TiHfTe4 in #13
functional: HSE06+D3(BJ)
density of states within about 0.4 eV of the Fermi level: 0.250 states/eV per atom

Au5Fe2Si in #55
functional: optB88-vdW
remark: not the ground state
density of states within about 0.4 eV of the Fermi level: 0.830 states/eV per atom
spin polarisation near the Fermi level: -62.38 %
largest spin moment on one atom: 2.873 μB

Zn2AuPd5Ca8 in #42, Fmm2 order with 17% unlike pairs
functional: r²SCAN+SOC
density of states within about 0.4 eV of the Fermi level: 0.417 states/eV per atom

Co2WMnTi8 in #12, +3% shear strain between [100] and [010]
functional: PBEsol
density of states within about 0.4 eV of the Fermi level: 1.308 states/eV per atom
energy relative to the unstrained cell: 3.380 meV/atom
shear stress: 2.502 GPa

MgLu2B6 in P6/mmm, P6/mmm order with 67% unlike pairs
functional: mTASK
density of states within about 0.4 eV of the Fermi level: 0.194 states/eV per atom

Hg3Cr in #139
functional: PBEsol
remark: not the ground state
density of states within about 0.4 eV of the Fermi level: 0.487 states/eV per atom
largest spin moment on one atom: 3.805 μB
magnetocrystalline anisotropy (positive for an easy axis): -0.069 meV/atom
magnetocrystalline anisotropy per volume (positive for an easy axis): -0.553 MJ/m³
orbital moment of the most magnetic element: -0.070 μB
shear modulus (Hill average): 7.42 GPa

PdRu6Sn4 in P3m1, at 9 GPa
functional: LDA
density of states within about 0.4 eV of the Fermi level: 0.960 states/eV per atom
largest spin moment on one atom: 0.000 μB

selenium disulphide (SeS2) in #205
functional: PBEsol+D3(BJ)
density of states within about 0.4 eV of the Fermi level: 0.337 states/eV per atom
energy relative to the R-3m structure: 200.1 meV/atom